{"compound": "K5NaSe3", "space_group": "P-62m", "method": "PBEsol", "theoretical density [g/cm^3]": 2.376, "⟨dNN⟩ [angstrom]": 3.052, "cell parameter a [angstrom]": 8.861, "lattice constant c [angstrom]": 4.680, "average distance from the Na site to its 3 nearest neighbors [angstrom]": 2.718}
{"compound": "AuCu₃In₂", "space_group": "P6̄m2, hexagonal", "method": "MACE-MPA-0 (machine-learned potential)", "ΔHf [eV per atom]": 0.1}
{"compound": "ordered In₀.₅Ga₀.₅S₀.₅Te₀.₅", "space_group": "Pm, monoclinic", "method": "PBE", "K0 [GPa]": 24}
{"compound": "ScCuCr₂S₄", "space_group": "P4/mmm, tetragonal", "method": "RPBE", "remark": "doubtful: it includes the strain energy of another functional's geometry", "ΔHf [eV per atom]": -0.6}
{"compound": "La₂ScInO₆", "space_group": "Fm3̄m, cubic", "system": "on the lattice of La2ScTiO6", "method": "PBE", "calculated minimum direct energy gap [eV]": 2.924}
{"compound": "Ni₂Cu₃Al", "space_group": "Pm, monoclinic", "method": "rSCAN", "N(E) within ~0.4 eV of EF [states/eV per atom]": 0.662, "spin polarisation in the vicinity of the Fermi level [%]": -41.14, "maximum atom-resolved spin moment [μB]": 0.569}
{"compound": "AgRu", "space_group": "Pmma", "method": "PW91", "N(E) within ~0.4 eV of EF [states/eV per atom]": 0.965}
{"compound": "VNbC₂", "space_group": "P6̄m2, hexagonal", "method": "PBEsol", "mean atomic volume [Å^3/atom]": 12}